Computed values

Within GGA-PBEsol, Zr₃N (R3̄c) is found to have an a-axis lattice constant of 5.611 angstrom, a c of 15.55 angstrom, a crystallographic density Dx of 6.760 g/cm3, an avg. NN distance rNN of 2.244 angstrom, a distance from nitrogen to the closest atom in its first coordination shell of 2.244 angstrom and a maximum distance from N to its first-shell neighbors of 2.244 angstrom. FeCuSbAs (P3m1) was studied in PET-OMat-S (machine-learned potential), where its Voigt–Reuss–Hill shear modulus equals 27.77 GPa, its VRH-averaged elastic modulus E equals 75.59 GPa, its C11 equals 132.7 GPa, its C12 equals 69.65 GPa, its C13 equals 63.41 GPa and its C33 equals 159.1 GPa.